r2SCAN+rVV10 run on amorphous Al2O3 with 7.2 OH per nm², reaction [C3H7O]* + MoCl5 → Cl* + [C3H7O]MoCl4 at a full inhibitor layer of isopropanol (bound by iPrOH + OH* → C3H7O* + H2O; 3.6 per nm²), less one molecule per cell,, 1.11 nm² cell (remark: not checked against measurements; an unconfirmed saddle; one patch of a glass that a learned potential made; the slab has a lower form) finished: transition-state level, with the zero of energy at the separated reactants = -0.87 eV, activation energy E_a referenced to the adsorbed state = 0.14 eV
rev-vdW-DF2//r2SCAN+rVV10 run on a-SiO₂ with a surface OH coverage of 4.1 per nm², reaction O-H* + MoCl5 → O-MoCl4* + HCl at a full inhibitor layer of methanesulfonic acid (bound by MeSO3H + OH* → CH3SO3* + H2O; 3.4 per nm²), less one molecule per cell,, in-plane cell area 1.45 nm² (remark: not checked against measurements; an unconfirmed saddle; one patch of a glass that a learned potential made; the slab has a lower form) finished: transition-state level, with the zero of energy at the separated reactants = 0.97 eV, activation energy E_a referenced to the adsorbed state = 1.76 eV, shift of the transition-state energy by the inhibitor, inhibited less uninhibited surface, each at its best site = 1.28 eV
optB88-vdW//r2SCAN+rVV10 run on a-HfO₂ with a surface OH coverage of 6.7 per nm², reaction O-H* + MoO2Cl2 → O-MoO2Cl* + HCl at a full inhibitor layer of aniline (bound by aniline + OH* → C6H6N* + H2O; 4.2 per nm²), in-plane cell area 1.19 nm² (remark: not checked against measurements; an unconfirmed saddle; one patch of a glass that a learned potential made) finished: transition-state level, with the zero of energy at the separated reactants = 0.08 eV, activation energy E_a referenced to the adsorbed state = 0.66 eV, shift of the transition-state energy by the inhibitor, inhibited less uninhibited surface, each at its best site = 1.05 eV
HSE06-D3(BJ)//r2SCAN+rVV10 run on amorphous Si3N4 with 4.3 NH2 and 4.3 NH per nm², reaction N-H* + Ru(tmm)(CO)3 → N-Ru(CO)3(tmm·H)* (Ru(tmm)(CO)3 = tricarbonyl(trimethylenemethane)ruthenium) at a full inhibitor layer of 2,2,6,6-tetramethyl-3,5-heptanedione (enol) (bound by Hthd + NH2* → C11H19O2* + NH3; 1.7 per nm²), less one molecule per cell,, 1.16 nm² cell (remark: not checked against measurements; from a constrained structure, not a true saddle; its edge-sharing tetrahedra may be unusually reactive; one patch of a glass that a learned potential made; the reference layer relaxed to a lower form; the slab has a lower form; the true top may be higher) finished: transition-state level, with the zero of energy at the separated reactants = 0.42 eV, activation energy E_a referenced to the adsorbed state = 1.21 eV, shift of the transition-state energy by the inhibitor, inhibited less uninhibited surface, each at its best site = 0.07 eV
optB88-vdW//r2SCAN+rVV10 run on clean Mo(110), reaction Ru(EtCp)2 → C14H17Ru* + H* (by C-H scission; Ru(EtCp)2 = bis(ethylcyclopentadienyl)ruthenium) at a full inhibitor layer of butanal (bound by butanal → C4H7O* + ½ H2; 5.9 per nm²), in-plane cell area 1.54 nm² (remark: not checked against measurements; a higher saddle may lie on the way; the inhibitors move aside, over an unknown barrier) finished: transition-state level, with the zero of energy at the separated reactants = 2.44 eV, activation energy E_a referenced to the adsorbed state = 3.22 eV, shift of the transition-state energy by the inhibitor, inhibited less uninhibited surface, each at its best site = 4.93 eV
r2SCAN+rVV10 run on hydroxylated monoclinic ZrO2(-111), with 4.5 bridging OH per nm², reaction O-H* + MoO2Cl2 → O-MoO2Cl* + HCl at a full inhibitor layer of butanethiol (bound by BuSH + OH* → C4H9S* + H2O; 3.0 per nm²), less one molecule per cell,, 1.33 nm² cell (remark: not checked against measurements; from a constrained structure, not a true saddle; the products lie above the transition state) finished: transition-state level, with the zero of energy at the separated reactants = -1.01 eV, shift of the transition-state energy by the inhibitor, inhibited less uninhibited surface, each at its best site = 1.17 eV
HSE06-D3(BJ)//r2SCAN+rVV10 with a CCSD(T) cluster correction run on H/Si(111) at a coverage of one H on every top-layer Si atom, etch step (*Si)3SiH + I(g) → (*Si)3Si• + HI(g) (I• taking H), A_cell = 1.15 nm² (remark: this method missed its lab check on barriers; semilocal DFT tends to lower or remove radicals' barriers; the saddle may be that of another motion; without the halogen atom's spin-orbit coupling) finished: transition-state energy minus the sum of the isolated reactant energies = -0.03 eV
rev-vdW-DF2//r2SCAN+rVV10 run on clean Ru(0001), reaction HfCp(NMe2)3 → C11H22HfN3* + H* (by C-H scission; HfCp(NMe2)3 = (cyclopentadienyl)tris(dimethylamido)hafnium) at a full inhibitor layer of pivalic acid (bound by tBuCOOH → C5H9O2* + ½ H2; 3.8 per nm²), in-plane cell area 1.57 nm² (remark: not checked against measurements) finished: transition-state level, with the zero of energy at the separated reactants = 1.73 eV, activation energy E_a referenced to the adsorbed state = 2.28 eV, shift of the transition-state energy by the inhibitor, inhibited less uninhibited surface, each at its best site = 4.06 eV
rev-vdW-DF2//r2SCAN+rVV10 run on amorphous WO₃ slab with a surface OH density of 4.1 per nm², modeling the native oxide on tungsten, reaction O-H* + MoO2Cl2 → O-MoO2Cl* + HCl at a full inhibitor layer of (dimethylamino)trimethylsilane (bound by SiMe3(NMe2) + H* → SiC3H9* + C2H7N; 2.7 per nm²), in-plane cell area 1.46 nm² (remark: not checked against measurements; from a constrained structure, not a true saddle; one patch of a glass that a learned potential made; the products lie above the transition state) finished: transition-state level, with the zero of energy at the separated reactants = 1.20 eV, shift of the transition-state energy by the inhibitor, inhibited less uninhibited surface, each at its best site = 1.31 eV
r2SCAN+rVV10 run on TiN(111) with θ(O) = 1 at the next N sites and θ(H) = 1/3 on top of the O, reaction O-[C5H13O2Si]* + Hf(NMe2)4 → O-Hf(NMe2)3* + [C5H13O2Si]NMe2 (Hf(NMe2)4 = tetrakis(dimethylamido)hafnium) at a full inhibitor layer of trimethoxy(propyl)silane (bound by Si(nPr)(OMe)3 + H* → SiC5H13O2* + CH4O; 1.8 per nm²), in-plane cell area 1.62 nm² (remark: not checked against measurements; from a constrained structure, not a true saddle; other bonds change too) finished: transition-state level, with the zero of energy at the separated reactants = 3.59 eV, activation energy E_a referenced to the adsorbed state = 4.58 eV
r2SCAN on r2SCAN+rVV10 geometries run on amorphous phase of HfSiO₄, reaction Hf-O + H2 → Hf-H + H-O of one molecule with one Hf-O bond, at one representative 2.07 Å Hf–O bond, attacked Hf coordinated by 6 O, leaving O by 1 Si and 2 Hf at 100° and 141° to that bond (remark: barely checked against measurements; a learned potential made the glass; probably about 0.2 eV too low, to judge by coupled cluster on molecules; the search is unsure in glasses with a metal; the attacked bond doesn't fully break) finished: transition-state energy relative to the gas-phase molecule and pristine glass = 2.00 eV, activation energy relative to the molecule's lowest-energy state next to the bond = 1.71 eV
rev-vdW-DF2//r2SCAN+rVV10 run on clean W(110), reaction MoCl5 → MoCl4* + Cl* at a full inhibitor layer of CF3COOH (bound by CF3COOH → C2OF3* + O* + ½ H2; 3.4 per nm²), less one molecule per cell,, in-plane cell area 1.48 nm² (remark: not checked against measurements; from a constrained structure, not a true saddle) finished: transition-state level, with the zero of energy at the separated reactants = -2.62 eV, shift of the transition-state energy by the inhibitor, inhibited less uninhibited surface, each at its best site = 3.52 eV
rev-vdW-DF2//r2SCAN+rVV10 run on clean Cu(111), reaction HfI4 → HfI3* + I* at a full inhibitor layer of 3-hexyne (bound by hexyne → C6H9* + ½ H2; 2.7 per nm²), less one molecule per cell,, in-plane cell area 1.48 nm² (remark: not checked against measurements; the inhibitors move aside, over an unknown barrier) finished: transition-state level, with the zero of energy at the separated reactants = -2.11 eV, activation energy E_a referenced to the adsorbed state = 0.07 eV, shift of the transition-state energy by the inhibitor, inhibited less uninhibited surface, each at its best site = -0.14 eV, reaction energy from the separated reactants to the adsorbed products = -2.43 eV